Computed values

Formula	Space group	Case	Functional	Remark	Result
amorphous oxide of In and Ga in the atomic ratio 2:1	-	O atom (neighbours Ga at 2.00 Å (which has 5 O), In at 2.08 Å (6 O), Ga at 2.14 Å (6 O), In at 2.19 Å (6 O)), defect-free, melt-quenched sample 2, broadened by 1 eV, energy scale aligned to the experimental peak of ZnO	r2SCAN with half a core hole	such values missed their lab check; a learned potential made the glass	photon energy at which the O K-edge absorption cross section first reaches 0.25 Mb 532.03 eV; O K-edge XAS intensity-weighted average energy (IWAE, 528–548 eV) 538.51 eV; location of the 1st of 2 maxima in the O K-edge absorption cross-section 535.0 eV; O K-edge absorption peak energy (2nd of 2 peaks) 540.1 eV
MgSe$_2$Zn	P$\bar{4}$m2	B substituting for Mg, alloy with ordered site occupancies	HSE06	this method missed its lab check	highest stable charge state 1 e; lowest charge state that is stable 0.00 e
S$_3$SeZn$_4$	P$\bar{4}$3m	Hf substituting for Zn, alloy with ordered site occupancies	HSE06	-	nearest-neighbour Hf–S distance, charge state +2 2.40 Å; displacement of Hf from the lattice site in charge state +2 0.03 Å; nearest-neighbour Hf–S distance, charge state +1 2.46 Å; displacement of Hf from the lattice site in charge state +1 0.07 Å; nearest-neighbour Hf–S distance, charge state 0 2.42 Å; displacement of Hf from the lattice site in charge state 0 0.41 Å
α-cristobalite SiO$_2$(101) slab with 4.9 single Si–OH groups per square nanometer of surface	-	reaction Ga-O-H* + GaMe3 → Ga-O-GaMe2* + CH4 (next cycle's ligand exchange; following O-H* + GaMe3 → O-GaMe2* + CH4 and then O-GaMe2* + H2O → O-GaMe(OH)* + CH4 and then O-GaMe(OH)* + H2O → O-Ga(OH)2* + CH4; the grafted Ga is bonded to one O and one OH of the surface), simulation box cross-sectional area: 1.63 nm2	transition-state theory on HSE06-D3(BJ)//r2SCAN+rVV10	r2SCAN+rVV10 missed its lab check on barriers; a higher saddle may lie on the way; a lower path may exist; the starting surface has a lower form	log10 of the number of barrier crossings per second per free site from the gas at 1 Torr and 100 °C -0.9; log10 of the number of barrier crossings per second per free site from the gas at 1 Torr and 200 °C -0.5; log10 of the number of barrier crossings per second per free site from the gas at 1 Torr and 300 °C -0.2; log10 of the number of barrier crossings per second per free site from the gas at 1 Torr and 400 °C 0.0; log10 k for the surface reaction of the adsorbed reactant (k in s⁻¹, 100 °C) 0.2; log10 k for the surface reaction of the adsorbed reactant (k in s⁻¹, 200 °C) 3.1
rutile GeO$_2$ (P42/mnm) with Si/(Si+Ge) = 2.08% (7.5×10²⁰ cm⁻³)	-	periodic charge-neutral doping, pristine r2SCAN lattice constants, SOC not included	TASK on r2SCAN geometries	not checked against measurements	dopant-induced VB edge shift (host-core reference) 0.015 eV; fraction of spectral weight preserved at the valence band edge 99 %; Si contribution to the valence band maximum 0.0 %; shift of the conduction band minimum on doping, referenced to the host atomic cores 0.018 eV; unfolded spectral weight of the conduction band minimum 100 %; Si character at the bottom of the conduction band 0.5 %
hexagonal La2O3	P-3m1	Al on La's site next to Al on La's site, charge +1, spin 1/2, about C1 symmetry, nucleus: O with 5 La at 2.74 to 2.81 Å and 6 O at 2.96 to 3.14 Å, with the most spin	HSE06	-	principal component of A(¹⁷O) with the smallest absolute value 86.4 MHz; principal component of A(¹⁷O) with the second-largest magnitude 87.0 MHz; largest-magnitude principal value of the ¹⁷O hyperfine tensor -293 MHz; core-polarisation term of the isotropic ¹⁷O HFCC 109 MHz
polar dissociation of an isolated WF$_4$(OH) molecule to WF$_3$(OH)⁺ and F⁻ by electron impact	-	-	CCSD(T)//ωB97X-D3(BJ)	not checked against measurements	thermochemical reaction threshold ΔE(0 K) 9.81 eV
the gas-phase protolysis Nb((CH3)3CN)(N(CH3)2)3 + HI → Nb((CH3)3CN)(N(CH3)2)2I + HN(CH3)2	-	-	ωB97X-D3(BJ)	-	R_Nb–N (reacting bond in reactant 1) 2.00 Å; MBO(Nb–N) for the reacting bond in the first reactant 0.85; Nb Hirshfeld charge (first reactant) 0.78 e; H–I interatomic distance for the bond undergoing reaction in the second reactant 1.61 Å; MBO(H–I) for the reacting bond in the second reactant 0.99
zinc-blende ZnSe	F$\bar{4}$3m	Te substituting for Se	r²SCAN	-	tellurium Bader net charge at a total defect charge of 0 -0.60 e
amorphous oxide of In and Zn in the atomic ratio 1:3	-	In atom (bonded to 6 O; 3.37 Å from the defect) at interstitial H (charge +1; as a hydroxyl; nearest metals Zn at 2.2 Å, Zn at 2.3 Å, Zn at 2.5 Å, Zn at 2.7 Å and Zn at 2.7 Å)	r²SCAN	not checked against measurements; a learned potential made the glass; without the cell's charged background, about 0.2 eV higher per unit of positive charge; with the core hole its sign may differ	initial-state In 1s binding energy relative to the average for indium in the defect-free film 0.04 eV; defect-induced initial-state shift in the In 1s binding energy of the same atom 0.04 eV
(0001) face of beta-Si$_3$N$_4$ carrying 6.0 NH$_2$ sites and 6.0 NH sites per nm²	-	band of the rock of NH2 bonded to Hf and N (mixed with the twist of NH2 bonded to Hf and N; one mode per cell) at the reacting site after the step N-HfCl3* + N2H4 → N-HfCl2(NHNH2)* + HCl (earlier: HfCl4 binds at N-H and loses Cl as HCl), computational cell 1.5 nm² in area	r2SCAN+rVV10	the product may have lower forms; less sure, as it couples to atoms that were held	weight of the assigned motion in the band 49 %
diamond cubic silicon	Fd$\bar{3}$m	complex of a Fe interstitial defect and a substitutional Zn impurity, ground-state configuration in each charge state	HSE06	-	CTL (0/-1) referenced to the valence band edge, cell volume changed hydrostatically by -1.5% 0.757 eV; CTL (0/-1) referenced to the valence band edge, cell volume changed hydrostatically by +1.5% 0.795 eV; thermodynamic transition level 0/-1 above the valence band edge for -2% biaxial strain on (001), in the most stable defect orientation 0.651 eV; thermodynamic transition level 0/-1 above the valence band edge for +2% biaxial strain on (001), in the most stable defect orientation 0.642 eV; (0/-1) charge transition level above the VBM at -1% strain under uniaxial stress along [110], most favorable defect orientation 0.706 eV; (0/-1) charge transition level above the VBM at +1% strain under uniaxial stress along [110], most favorable defect orientation 0.755 eV
hafnium silicate	I4$_1$/amd	complex of Y substituting for Hf and P substituting for Si, charge -2, atom: P with 3 O at 1.57 to 1.59 Å and 1 Si at 2.30 Å, part of the defect	PBEsol ΔSCF on r2SCAN geometries	such values missed their lab check, which had only other elements	P 2p binding energy minus that of phosphorus substituting for silicon in charge state +1 -2.95 eV
amorphous 2:1:3 indium-gallium-zinc oxide	-	O atom (bonded to 2 In and 2 Zn at 1.91 to 2.25 Å), defect-free, melt-quenched sample 3	r²SCAN	such values missed their lab check; a learned potential made the glass	NQCC C_Q for ¹⁷O -1.73 MHz; quadrupolar asymmetry parameter η$_Q$ 0.49
2H-molybdenum diselenide	-	Bi substituting for Mo	r2SCAN+rVV10 with HSE06 band edges	not converged with the cell's size; such peaks were too low in GaN; this method missed its lab check on levels	photoluminescence peak energy for radiative recombination of a conduction-band electron with the defect in charge state 0 0.86 eV
wurtzite indium nitride	-	C substituting for N, neutral charge state with 1 unpaired electron	r²SCAN	rough, as its electronic state depends on the k-points; sensitive to a small gap between the defect's levels	C–In stretching force constant for the nearest In atom 8.2 eV/Å²; bond-stretching force constant between carbon and its 2nd closest indium atom 7.3 eV/Å²; k$_{stretch}$(C–In) for the 3rd nearest In 6.1 eV/Å²; spring constant along the line from carbon to the 4th closest indium atom 4.3 eV/Å²
w-aluminum nitride	-	W substituting for Al, charge +2, spin 1/2, about Cs symmetry, nucleus: N with 1 W at 1.96 Å and 3 Al at 1.96 Å, 1.96 Å from the atom with the most spin	r2SCAN on HSE06 geometries	-	C$_Q$(¹⁴N) -0.81 MHz; spin-up minus spin-down electron count in the atom's Voronoi cell 0.066 electrons
amorphous 1:3:2 indium-gallium-zinc oxide	-	O atom (bonded to 2 Ga and 1 Zn; 3.50 Å from the defect) at interstitial H (charge +1; as a hydroxyl; nearest metals Ga at 2.4 Å, Zn at 2.6 Å, In at 3.0 Å, Ga at 3.1 Å and Zn at 3.3 Å)	LAK on r2SCAN geometries	such values missed their lab check; a learned potential made the glass	NQCC C_Q for ¹⁷O 4.79 MHz
the reaction AlH3* → AlH2* + H* on Al/Ru-terminated RuAl(110)	-	-	optB88-vdW//rev-vdW-DF2	this method puts whole depositions too far uphill	reaction energy with each species adsorbed separately 0.05 eV
Ru(0001), with a quarter layer of O in hcp hollows (2×2)	-	C atom (bonded to H and 2 C; one of 4 alike) of intact adsorbed NiCp2, coverage 0.99 per nm²	RPBE ΔSCF on r2SCAN+rVV10 geometries	not checked against measurements; partly dissociated, with a bond stretched by over 18%	C 1s BE shift from C with 4 bonded H neighbors in CH$_4$ vapor (WF of the adsorbate-free surface added) -2.49 eV
monoclinic HfO2	P21/c	Al on Hf's site next to interstitial Cu, charge +3, spin 1/2, about C1 symmetry	r2SCAN on HSE06 geometries	-	total spin population on the Al atoms 0.00 electrons; total spin population on the Cu atoms 0.00 electrons; total spin population on the Hf atoms -0.03 electrons; total spin population on the O atoms 1.03 electrons
m-ZrO$_2$ (001) slab in vacuum (P21/c, 6 cation layers)	-	2 × 1 lateral supercell, no passivation, Sc_Zr ×2 and V_O ×1 per 54 Å² cell, dopants in the outermost cation plane	r2SCAN+rVV10	not checked against measurements	Sc incorporation energy from bixbyite Sc$_2$O$_3$ with monoclinic ZrO$_2$ formed -0.039 eV per Sc; change in E$_{vac}$(dopant side) − E$_{vac}$(far side) due to doping -0.73 eV
*HCOOH → *COOH + *H on CH$_2$CHCHCH$_2$*-precovered Mo(110), 1.8 CH$_2$CHCHCH$_2$* nm⁻²	-	slab area 1.12 × 10⁻¹⁴ cm² per cell	harmonic transition-state theory on r2SCAN+rVV10//rev-vdW-DF2	the same calculation in rev-vdW-DF2 missed its lab check on clean surfaces' barriers; the layer has a lower arrangement that the search missed; the barrier may be too high, as the path starts above the reactants' lowest state; any barrier to entering the layer is left out	log₁₀ of the reaction probability per gas-surface collision at 300 °C, without blocking by the layer 0.0
α-alumina	-	complex of N substituting for O and C substituting for O, charge +1, C1 symmetry, local vibrational mode: the only one, mainly a stretch of N-C	RPBE at r2SCAN's lattice	its lab check passed, but had no case like this; the ground state's spin is unsure	harmonic wavenumber 1205 cm-1
AlInP$_2$	P$\bar{4}$m2	Zr substituting for Al, under the most favourable growth conditions for the dopant, Δμ_Zr = -2.99 eV and Δμ_Al = -1.35 eV relative to the elemental phases	r2SCAN with HSE06 band edges + a polaron self-interaction correction	not checked against measurements	formation energy at the VBM for charge state 0 2.38 eV
gallium nitride	P6$_3$mc	ordered alloy formed by replacing 1 out of every 8 Ga atoms with Sc, wurtzite, charge-neutral Ga$_7$ScN$_8$ supercell, space group P3m1	RPBE	-	average lattice parameter a referred to the host unit cell 3.285 Å; mean cell parameter c, normalised to the host cell 5.311 Å
baddeleyite (zirconia)	-	complex of N substituting for O and C substituting for O, charge +3, at a 3-fold site of O, C1 symmetry, local vibrational mode: the only one, mainly a stretch of N-C	RPBE at r2SCAN's lattice	its lab check passed, but had no case like this	harmonic wavenumber 2017 cm-1
GeO$_2$/Ge(001) interface	-	Ge atom (bonded to 4 O at 1.72 to 1.74 Å; 3.7 Å from the defect's centre; 3.1 Å into the amorphous GeO2 from the interface) at interstitial H (charge -1; 3.9 Å into the amorphous GeO2 from the interface) in a stack	HSE06 ΔSCF	atoms' shifts narrowly missed their lab check; one small model of the interface; a bond of the stack has broken	defect-induced shift in the Ge 2p binding energy of the same atom -0.18 eV
HfO$_2$/Si(001) interface	-	Si atom (bonded to 2 O at 1.61 to 1.76 Å and 2 Si at 2.33 to 2.35 Å; 2.4 Å from the defect's centre; 0.5 Å into the Si from the interface) at an O vacancy with added H (charge +3; 0.5 Å into the amorphous HfO2 from the interface) in a stack	HSE06 ΔSCF	atoms' shifts narrowly missed their lab check; one small model of the interface; includes a wider rearrangement of the stack; atoms move off their sites; the passivant doesn't stay bonded at the defect; the frozen core made Si's shifts 12% too large in test molecules	defect-induced shift in the Si 2p binding energy of the same atom 0.26 eV
gas-phase oxidative addition Rh(MeCp) + CH3OH → RhH(CH3O)(MeCp)	-	-	ωB97X-D3(BJ)	-	distance in the product between the formerly bonded O and H atoms 2.47 Å; O–H Mayer bond order in the product (broken bond) 0.03; distance between the newly bonded Rh and O atoms in the product 1.90 Å; Mayer bond order of the product's new rhodium–oxygen bond 0.77; distance between the newly bonded Rh and H atoms in the product 1.56 Å; Mayer bond order of the product's new rhodium–hydrogen bond 0.92
adsorbed H$_2$ on the mixed Ru/Si-terminated (110) surface of CsCl-type RuSi with a precoverage of 15.4 F atoms per nm²	-	slab area 0.97 × 10⁻¹⁴ cm² per cell	RPBE//rev-vdW-DF2	the layer has a lower arrangement that the search missed; the search may have missed a lower arrangement of the layer; may include a further rebuilding of the surface; the layer is metastable; a rough estimate, and no saddle	energy barrier for the molecule to penetrate the adlayer, relative to the gas phase 1.19 eV
molybdenum disilicide	I4/mmm	brittle cleavage along a (001) sheet of N solutes occupying Si lattice sites, C11b structure, N sheet of 2.44 nm⁻² or 1 per 4 primitive surface cells, uncharged cell, fracture plane between atomic layers spaced 1.33 Å, Si outermost on each face	r²SCAN	-	rigid-body separation energy E$_{sep}$ at a crack opening of 0.25 Å 0.330 J m-2; rigid-body separation energy E$_{sep}$ at a crack opening of 0.45 Å 0.856 J m-2; rigid-body separation energy E$_{sep}$ at a crack opening of 0.57 Å 1.206 J m-2; rigid-body separation energy E$_{sep}$ at a crack opening of 0.65 Å 1.441 J m-2; rigid-body separation energy E$_{sep}$ at a crack opening of 0.9 Å 2.136 J m-2; rigid-body separation energy E$_{sep}$ at a crack opening of 1.4 Å 3.155 J m-2